First-principles data

[PBEsol] AlB2P3 [P3m1]: lowest optical-branch frequency at the BZ center (negative for an imaginary mode) = 109.0 1/cm
[SG4] Hf2TiCoV4Ge4 [Amm2, #38]: V/N = 15.2 Å³/atom
[r2SCAN] Rb2ZnH4 [I4/mmm, #139]: V/N = 16.1 Å³/atom
[HSEsol] CuBC4N4 [P-43m, #215]: lowest optical-branch frequency at the BZ center (negative for an imaginary mode) = 87.47 1/cm
[ωB97X] Mg3BeSeTe3 [Pmm2, #25]: V/N = 29.1 Å³/atom
[HISS] ZrTi2PdO [I4/mcm, #140]: D(E) averaged from about 0.2 eV below to about 0.2 eV above EF = 0.507 states/eV per atom
[PBEsol] CdY2ScN [P4/mmm, #123]: bulk modulus = 94 GPa
[HSE06] Ba3Al3Ge2SbO14 [P321]: calculated direct band gap = 5.524 eV
[SevenNet-l3i5 (machine-learned potential)] Zn3HgS3Se [Pm, #6]: V/N = 22.6 Å³/atom
[PBEsol] Ga4Sb3P [P-43m, #215], under uniaxial strain of -3% in the [111] direction: lowest optical-branch frequency at the BZ center (negative for an imaginary mode) = 53.71 1/cm
[HSE06] Hf2TaAlC4 [Pmmm, #47]: D(E) averaged from about 0.2 eV below to about 0.2 eV above EF = 0.086 states/eV per atom
[optB88-vdW] LaSc2In3 [P4/mmm, #123]: D(E) averaged from about 0.2 eV below to about 0.2 eV above EF = 0.638 states/eV per atom
[PBEsol] Au2Al2Se3Te [C2, #5], at 4 GPa (remark: without LO-TO splitting): highest phonon wavenumber at q = 0 (without LO–TO splitting) = 378 1/cm
[LDA] V2Se5 [C2/c, #15] (remark: doubtful: it includes the strain energy of another functional's geometry): formation energy per atom = -0.46 eV atom⁻¹
[PET-OMat-S+D3(BJ) (machine-learned potential)] ZnIn2S2Se2 [P1, #1]: V/N = 25.1 Å³/atom
[MACE-MPA-0 (machine-learned potential)] PdPt3Ag2S6 [C2/m, #12]: formation energy per atom = -0.31 eV atom⁻¹
[BLYP] Mg2CdZnO4 [P4mm, #99], biaxially strained by -4.5% in the (001) plane: elastic strain energy = 6.424 meV/atom, avg. in-plane stress (+ = tension) = -4.046 GPa
[PET-OMat-S (machine-learned potential)] CuHg2GaTe3S [Cm]: polycrystalline shear modulus in the Voigt-Reuss-Hill approximation = 17.50 GPa, Hill-averaged Young's modulus = 46.20 GPa, Γ-point frequency of the computational cell's topmost phonon branch = 266.7 1/cm, ΔE_mix vs. I-42m CuHg2GaTe4 and I-42m CuHg2GaS4 = 15.01 meV/atom, Poisson's ratio from the Hill-averaged bulk and shear moduli = 0.320, vL (polycrystal) = 3.158 km s⁻¹
[PET-OMat-S (machine-learned potential)] Rh2Au3 [I4/mmm]: bulk modulus = 169 GPa
[r2SCAN] TiFeNiAl [F-43m, #216]: V/N = 12.4 Å³/atom
[r2SCAN] RbClF2 [C2/m, #12], lattice parameters set to CsClF2 values: static k value = 7.8
[r2SCAN] SrCaPt3Zn [R3m, #160], under uniaxial strain of +1.5% in the [1-100] direction: calculated VBM–CBM gap = 0.00 eV
[r2SCAN] MgZnO2 [P3m1, #156]: V/N = 11.8 Å³/atom
[RS-DDH] CdSbO2F [P21/m], +1% biaxial strain in the (100) plane: calculated direct band gap = 3.943 eV
[r2SCAN] TiAgAl2 [P-6m2, #187]: formation energy per atom = -0.22 eV atom⁻¹
[r2SCAN+rVV10] Pd2Si3 [P63/mmc, #194], +2.4% uniaxial deformation along [0001], cell otherwise fixed: D(E) averaged from about 0.2 eV below to about 0.2 eV above EF = 0.268 states/eV per atom, elastic strain energy = 6.608 meV/atom, uniaxial tensile stress (negative in compression) = 5.374 GPa
[r2SCAN] TaW [Cmmm, #65]: V/N = 16.9 Å³/atom
[WC] InSH [P-6m2], on the lattice of LaSH: D(E) averaged from about 0.2 eV below to about 0.2 eV above EF = 0.461 states/eV per atom, mean Fermi speed = 4.792 10⁵ m/s
[WC] RaMgAsH [P3m1, #156]: calculated direct band gap = 2.081 eV
[HSE06] Ag2HgGeTeSSe2 [P1, #1]: formation energy per atom = -0.26 eV atom⁻¹
[r2SCAN+rVV10] Zr2Au4ZnAl [P-3m1, #164]: V/N = 18.2 Å³/atom
[HSE06] AuCu [P-6m2] (remark: doubtful: it includes the strain energy of another functional's geometry): formation energy per atom = -0.01 eV atom⁻¹ [measured: AuCu (AuCu I, P4/mmm): formation enthalpy = -17.9 kJ/mol (298 K)]